First-principles data

1. Sr₂MnReSi₂ (P4̄m2, tetragonal): N12 total magnetic moment per atom 0.40 μB per atom
2. Pd₄NiPt₄ (I4/mmm, tetragonal): HSE06 total magnetic moment per atom 0.54 μB per atom
3. HoPO₄ (holmium(III) phosphate) (I4₁/amd, tetragonal), (110) surface, 4.9 Å film: HSE06 total magnetic moment per atom 0.67 μB per atom
4. CaRhCoP2 (I-4m2): PBEsol total magnetic moment per atom 0.11 μB per atom
5. Fe₂ZnAl (I4̄m2, tetragonal): mBEEF total magnetic moment per atom 1.23 μB per atom
6. PuOsB₄(010) slab (Cmmm, orthorhombic), 9.4 Å film: PBEsol+SOC (remark: not the ground state) total magnetic moment per atom 0.63 μB per atom
7. MnRuCoSi(110) slab (F4̄3m, cubic), 4.0 Å film: r2SCAN total magnetic moment per atom 1.20 μB per atom
8. MoWCoNi₄Cu (I4mm, tetragonal): r2SCAN total magnetic moment per atom 0.50 μB per atom
9. Sr₂Cu₂CoO₂S₂(100) slab (I4/mmm, tetragonal), 7.6 Å film: r2SCAN total magnetic moment per atom 0.32 μB per atom
10. HoAsO₄ (holmium(III) arsenate) (I4₁/amd, tetragonal), (100) surface, 10.6 Å film: PBEsol total magnetic moment per atom 0.67 μB per atom
11. β1-potassium hexafluorouranate(IV), (101̄0) surface, 11.3 Å film: PBEsol+U total magnetic moment per atom 0.22 μB per atom
12. RhNi₄(110) slab (I4/m, tetragonal), 4.0 Å film: PBEsol total magnetic moment per atom 0.77 μB per atom
13. CoPt₂O₆, (10-10) film, about 13 Å thick (on the ordered crystal's own axes): r2SCAN total magnetic moment per atom 0.54 μB per atom
14. FeIr₂Pt, (100) film, about 8 Å thick, with Co for the outermost Fe: HSE06 total magnetic moment per atom 0.99 μB per atom
15. MoTlOI₄ (C2, monoclinic), sheet, 2 layers: HISS (remark: not the ground state) total magnetic moment per atom 0.14 μB per atom
16. MnIr₃(111) slab (Pm3̄m, cubic), 4.4 Å film: r²SCAN+rVV10 total magnetic moment per atom 0.86 μB per atom